Q: What does r2SCAN meta-GGA give for K₂SrCdBiSb [I2₁2₁2₁]?
A: The Debye temperature (elastic) is 153.9 K.

Q: What does DFT (PBEsol) give for IrCo₃GeSi₃ [R3]?
A: The formation energy per atom is -0.59 eV atom⁻¹.

Task: estimate the DFT (PBEsol) result for BaPdO₃ [P6₃mc] (+1.2% [11-20] uniaxial strain).
Answer: E_strained − E_unstrained 0.654 meV/atom and uniaxial stress (tension positive) 1.167 GPa

Task: estimate the MN15-L result for ordered Ba₀.₅Ca₀.₅AgTeF [P4mm] (external pressure of 1 GPa).
Answer: calculated minimum direct band gap 1.626 eV

Task: estimate the DFT-LDA result for Ca2Cu4Te3Se [Cm].
Answer: formation energy per atom -0.67 eV atom⁻¹

Task: estimate the r2SCAN meta-GGA result for MnRuNiAl [F-43m].
Answer: stiffness matrix element C12 141.7 GPa, stiffness matrix element C44 132.2 GPa, largest atomic spin magnetic moment 3.485 μ_B, isotropic Poisson ratio (VRH) 0.268, longitudinal wave velocity of the polycrystalline aggregate 6.454 km/s and polycrystalline shear wave velocity 3.631 km/s

Task: estimate the r2SCAN meta-GGA result for ordered In₀.₇₅Ga₀.₂₅As₀.₂₅Sb₀.₇₅ [R3m].
Answer: formation energy per atom -0.25 eV atom⁻¹

Task: estimate the r2SCAN meta-GGA result for NbRh3Cd2 [P4/mmm].
Answer: density 10.67 g/cc, mean distance to the closest neighbouring atom 2.720 Å, a-axis length 3.224 Å, cell parameter along the c axis 9.379 Å and ⟨d⟩ from the Cd site to its 8 NNs 2.808 Å

Q: What does HSE06 hybrid DFT give for ScCoRhSi₂ [I-4m2] (remark: without LO-TO splitting)?
A: The top zone-centre optical mode is 508 cm^-1.

Task: estimate the HSE06 hybrid DFT result for Ga₄Al₃PAs₆ [R3m].
Answer: volume 22.6 A^3/atom

Q: What does PET-MAD-S 1.6+D3(BJ) (machine-learned potential) give for HgCd5S4Te2 [R3]?
A: The lowest ω_opt(Γ) (< 0 if imaginary) is 29.18 cm^-1.

Q: What does DFT (PBEsol) give for Ra₂CdSeO₆ [Fm-3m]?
A: The longitudinal wave velocity of the polycrystalline aggregate is 4.725 km/s, the polycrystalline shear wave velocity is 2.558 km/s and the Debye temperature (elastic) is 352.1 K.